gaseous SnMeF2⁻, singlet, anion of: difluoro(methyl)tin by ωB97X-D3(BJ) → zero-point vibrational energy 1.030 eV, lowest harmonic vibrational frequency 84 cm⁻¹, highest harmonic frequency ω_max 3127 cm⁻¹
magnesium- and zirconium-codoped wurtzite AlN, with 16.7% and 16.7% of cation sites occupied, respectively, (0001) film at +2% biaxial strain, one quasi-random Al32Mg8Zr8N48 cell, single domain by DFT-PBEsol (remark: not checked against measurements) → e33 piezoelectric coefficient 3.26 C m⁻², e31 piezoelectric coefficient -0.68 C m⁻², e15 piezoelectric coefficient -0.18 C m⁻², piezoelectric modulus e31,f of a laterally clamped film -3.11 C m⁻²
a-InGaZnO₄ model prepared by cooling at 270 K/ps, In atom (neighbours O at 2.10, 2.11, 2.13 and 2.14 Å; nearest metal In at 3.12 Å; 2.18 Å from the defect) with the most spin in its sphere at an O vacancy (charge +1; the missing O was bonded to 2 In, 1 Ga and 1 Zn; nearest metals Ga at 1.9 Å, Zn at 2.0 Å, In at 2.2 Å, In at 2.3 Å and In at 3.7 Å) by DFT-r2SCAN (remark: a learned potential made the glass; it may ionize in a larger cell; this form is never the stable one in HSE06) → spin-up minus spin-down s-electron count in the atomic PAW sphere 0.048 electrons, p-electron spin moment of the atom within its PAW sphere 0.020 electrons, d contribution to the atomic spin moment inside the PAW sphere 0.004 electrons
NO on the siloxane-terminated α-quartz SiO₂(0001) surface, coverage 0.70 per nm², intact by rev-vdW-DF2//r2SCAN+rVV10 (remark: not checked against measurements) → adsorption energy (negative if bound) -0.12 eV
gas-phase dissociation BCl2(Me-amd)⁺ → BCl(Me-amd) + Cl⁺, Me-amd: N,N'-dimethylacetamidinato by ωB97M-V//ωB97X-D3(BJ) (remark: not checked against measurements) → dissociation energy D_0 9.15 eV
reaction Ir(MeCp)(cod)* + O* → Ir(cyclo[C(CH2)CHCHCHCH])(cod)* + OH* on Ir(211), cod: 1,5-cyclooctadiene by RPBE//rev-vdW-DF2 → ETS − EIS, with the reactants adsorbed separately as the initial state 1.91 eV
dissociation of adsorbed CH₂C into adsorbed CHC and H on Ru(10-11) by harmonic transition-state theory on RPBE//rev-vdW-DF2 → log10 k_fwd (s⁻¹) at 200 °C 9.4, log10 k_fwd (s⁻¹) at 300 °C 10.1, log10 k_fwd (s⁻¹) at 400 °C 10.5, base-10 logarithm of the per-site reverse rate constant in s⁻¹ at 300 °C and unit coverages 7.2
β-Si₃N₄(0001) (F: 6.0 nm⁻², NH: 6.0 nm⁻²) plus 5.3 adsorbed HF per nm², removal of one surface atom as SiF4(g), 1.50 nm² cell by RPBE//r2SCAN+rVV10 (remark: not checked against measurements; a rebuilt layer, which a real surface needn't reach; an upper bound) → lowest removal energy found among the sites, with any ligands supplied by the surface 2.56 eV
one F atom replacing one O atom in amorphous In-Zn oxide (In:Zn atomic ratio 1:2), at an O site originally bonded to Zn at 2.02 Å, Zn at 2.04 Å, In at 2.09 Å, In at 2.16 Å by DD-PBE0 (remark: a learned potential made the glass; not checked against measurements; one site in one model) → reaction energy ΔE for V_O (charge 0) + ½F₂ → filled site (charge +1) with EF at the conduction band minimum (negative if favourable) -4.31 eV, reaction energy ΔE for V_O (charge +2) + ½F₂ → filled site (charge +1) with EF at the conduction band minimum (negative if favourable) -4.37 eV
surface reaction SiH₄(ads) + Cl(ads) → SiH₃(ads) + HCl(ads) on Mo(110) bearing 8.9 preadsorbed Cl per nm², 1.12 nm² cell by harmonic transition-state theory on rev-vdW-DF2 (remark: this method missed its lab check on clean surfaces' barriers; an adsorbed state may be short-lived; it may split as it lands; a lower path, on which other bonds change too, may exist; only an estimate, as no saddle converged) → 200 °C forward rate constant per site at unit coverages, log10(k/s⁻¹) -8.9, 300 °C forward rate constant per site at unit coverages, log10(k/s⁻¹) -5.5, 400 °C forward rate constant per site at unit coverages, log10(k/s⁻¹) -3.2
the reaction Cu(hfac)2* → Cu(CF3C(O)CC(CF3)O)(hfac)* + H* on Al-terminated θ-CuAl2(001) precovered with 3.8 C2H5 per nm², 1.83 nm² cell, hfac: hexafluoroacetylacetonate by rev-vdW-DF2 (remark: this method missed its lab check on clean surfaces' barriers; the barrier may be too high, as the path starts above the reactants' lowest state; the layer rearranges into a higher form than its reference, and a lower one may exist; it binds differently on the clean surface) → ETS(covered) − ETS(clean), both relative to the gas phase 1.92 eV
tetragonal tungsten disilicide [I4/mmm, tetragonal], random distribution of W on the Si sublattice, 3.2 per 100 lattice sites, or 5% of the Si sites by LDA on PBEsol geometries → density of states at the Fermi level 0.23 states/(eV atom)
gaseous CH3CH(OH)CH2NCH2, 10 Pa in 100 Pa of N2 by unimolecular rate theory on r2SCAN-D4//PBE0-D3(BJ) (remark: the same calculation in ωB97M-V missed its lab check on main-group rates; faster routes may be missing) → log10 of an upper bound on the total one-step unimolecular decomposition rate in s⁻¹ at 100 °C -17.8, log10 of an upper bound on the total one-step unimolecular decomposition rate in s⁻¹ at 200 °C -9.8, log10 of an upper bound on the total one-step unimolecular decomposition rate in s⁻¹ at 300 °C -4.6, log10 of an upper bound on the total one-step unimolecular decomposition rate in s⁻¹ at 400 °C -1.0, minimum possible temperature for the overall single-step unimolecular decomposition rate to reach 0.01 s⁻¹ 370 °C
CuAu-ordered GaAlAs2 [P-4m2], Hf on Al's site, an ordered alloy, with the pure elements as reservoirs by DFT-HSE06 (remark: a hybrid suits this metal reservoir poorly; not checked against measurements) → formation energy with the Fermi level at midgap 1.02 eV, defect charge state q (EF at midgap) 1 e, defect formation energy of the +1 charge state for EF at the valence band edge 0.10 eV, defect formation energy of the 0 charge state for EF at the valence band edge 1.55 eV
phosphorus–thallium neutral-atom pair in isolation, lowest electronic state found, relative to the separate atoms by scalar-relativistic LDA (remark: not checked against measurements; lacks spin-orbit coupling, which matters here) → two-body interaction energy at 1.6 Å separation 7.795 eV, two-body interaction energy at 1.8 Å separation 1.508 eV, two-body interaction energy at 2 Å separation -0.929 eV, two-body interaction energy at 2.2 Å separation -1.964 eV, two-body interaction energy at 2.4 Å separation -2.311 eV
ZrCp(NMe2)3 adsorbed on amorphous HfO2 with 6.7 OH per nm², coverage 0.84 per nm², intact by HSE06-D3//r2SCAN+rVV10 (remark: not checked against measurements; one small patch, and a learned potential made the glass; a bond of the surface opens) → adsorption energy (negative if bound) -1.65 eV